Calculated properties

r²SCAN predicts that In3Sb2P in No. 119 (remark: doubtful: the cell and its end members may not have kept one structure) has an InSb–InP mixing energy (F-43m endmembers as reference) of 45.83 meV per atom.